r2SCAN predicts that LiMoO₃ (lithium molybdenum oxide) (R3c) has a formation energy from the elements of -2.2 eV atom⁻¹.
r2SCAN gives NiMn₂Cr₂Se₆ (nickel manganese chromium selenide) (P3̄1c) a net spin moment of 1.3 μB per atom.
PBE predicts that KBa₂O (potassium barium oxide) (Cmme) has a ρ of 2.49 g/cm³, a decomposition energy ΔEd (compound minus competing phases) of -30 meV per atom, an E_coh of 3.23 eV atom⁻¹ and a DOS at EF of 0.76 per eV per atom.
DD-r2SCANH with spin-orbit coupling gives Ba₂Lu₂O₅ (barium lutetium oxide) (Pbam) a theoretical band gap of 5.3 eV.
HSE06 predicts that Rb2AgRhI6 (Fm-3m) has a theoretical band gap of 0.6 eV.
PBEsol+DMFT at 600 K gives AgMnO2 (C2/m) (double counting: following, kelvin: 600) a magnetic-ion contribution to the states at the poorer edge of the DMFT gap (0 if there is no gap or a wide band sets it) of 38 %.
r2SCAN+rVV10 predicts that BaGa₂H₂ (barium gallium hydride) (P3̄m1) has a ρ of 5.39 g/cm³, a decomposition energy ΔEd (compound minus competing phases) of -95 meV per atom, an E_coh of 3.17 eV atom⁻¹ and a DOS at EF of 0.04 per eV per atom.
r2SCAN+rVV10 gives LiAgB₂O₄ (I4̄) a theoretical minimum vertical gap between the valence and conduction bands of 3.94 eV.
r2SCAN predicts that ThCoGe (thorium cobalt germanide) (Pnma) has a cell volume per atom of 19 Å^3/atom.
r2SCAN gives LiAlH₄ (lithium aluminum hydride) (C222₁) a B0 of 5 GPa.
r2SCAN gives Rb₃MgH₅ (rubidium magnesium hydride) (I4/mcm) a formation energy from the elements of -0.3 eV atom⁻¹.
PBE predicts that RbTmO2 (R-3m) has a B0 of 84 GPa.
r2SCAN gives LiLa₂NiO₆ (lithium lanthanum nickel oxide) (R3̄) a ρ of 6.58 g/cm³, a decomposition energy ΔEd (compound minus competing phases) of 39 meV per atom, an E_coh of 5.61 eV atom⁻¹ and a DOS at EF of 0.59 per eV per atom.
r2SCAN gives LuPS (Pnma) a net spin moment of 0.0 μB per atom.
r2SCAN+U predicts that Li₄MnSn₂O₇ (lithium manganese tin oxide) (C2/c) has a largest local moment of 4.15 Bohr magnetons, a spontaneous magnetization of 0.00 T and an energy by which FM order is favored over the best competing order of -3 meV per magnetic atom.
r2SCAN+rVV10 predicts that Pb3Mg3HfO6(SO4)2 (P321) has a ρ of 5.90 g/cm³, a decomposition energy ΔEd (compound minus competing phases) of 89 meV per atom and an E_coh of 5.11 eV atom⁻¹.